Computed values

formula, space group, system, functional, remark, result
P/Li co-substituted anatase TiO2 with 3 P and 1 Li on the Ti sublattice per 16 f.u., -, "lowest-energy configuration found, relaxed to zero stress, space group P1, parent anatase axes with a ≤ b, single domain at 0 K and constant strain", LDA, the same calculation in r2SCAN+rVV10 missed its lab check, relative permittivity ε_r in the a direction from the D–E chord between ±1 MV/cm 28.4; a-axis polarisation induced by a field of 1 MV/cm in the less polarisable sense 2.41 μC cm⁻²; energy storage density (ESD) at 1 MV/cm in the stiffer of the ±a directions 1.19 J/cm³; change in a-axis polarization from 0 to 1 MV/cm for the field polarity with the larger response 2.44 μC cm⁻²; capacitive energy density at an a-axis electric field of 1 MV/cm with the softer polarity 1.22 J/cm³
boron nitride, "F-43m, No. 216", "Hf interstitial (Hf_i), lowest-energy state along the hop path", PBEsol, not checked against measurements, "relaxation volume in charge state +4 with the Fermi level at the valence band maximum 24.5 Å^3; trace of the relaxation volume tensor for q = +4, E_F at the CBM 26.3 Å^3"